Calculated properties

formula & space group & measured & method & result \\
\hline
Be$_2$CaBN$_3$ & Amm2 & - & hybrid DFT (HSE06) & calculated least direct gap 3.19 eV \\
Th$_2$Nd$_3$C$_4$ & Immm & - & DFT (r2SCAN) & density 8.15 g/cm³; energy above competing phases 92 meV/atom; states at Fermi level 0.37 per eV per atom \\
PtLi$_3$H$_4$ & P$\bar{3}$m1 & - & DFT (r2SCAN) & volume 8.3 Å³/atom \\
Sc2AlN & P63/mmc & - & DFT (r2SCAN) & lowest optical vibration at Γ 87 cm⁻¹; highest vibration at Γ, without the longitudinal shift 463 cm⁻¹ \\
HfCdTl$_2$Se$_4$ & C2/c & - & r2SCAN+rVV10 & density-of-states mass of the electrons 1.11 mₑ; electron mass in the lightest direction 0.32 mₑ; electron mass in the heaviest direction 3.21 mₑ; electrons' distance to the next band at their edge 0.63 eV; density-of-states mass of the holes 0.32 mₑ; hole mass in the lightest direction 0.13 mₑ \\
Th$_2$SrN$_2$H$_4$ & I4/mmm & - & DFT (r2SCAN) & magnetic moment 0.00 μB/atom \\
BiSeBr & P3m1 & BiSeBr (Pnma): density = 6.94 g/cm³ (298 K, X-ray) & r2SCAN+rVV10 & density 6.45 g/cm³; energy above competing phases 7 meV/atom; cohesive energy 2.87 eV/atom \\
Na3O & P-3m1 & - & r2SCAN+rVV10 & volume 20.4 Å³/atom \\
Sr2Mg & I4/mmm & - & DFT-PBE & density 2.58 g/cm³; energy above competing phases 18 meV/atom; cohesive energy 1.61 eV/atom; states at Fermi level 1.01 per eV per atom \\
2H-TaSe$_2$ & P6$_3$/mmc & - & DFT (r2SCAN) & formation energy -0.94 eV/atom \\
Mo$_3$ScB$_4$ & Amm2 & - & DFT (r2SCAN) & volume 10.7 Å³/atom \\
HgNa$_6$C$_{48}$ & P$\bar{3}$m1 & - & DFT (r2SCAN) & formation energy 0.01 eV/atom \\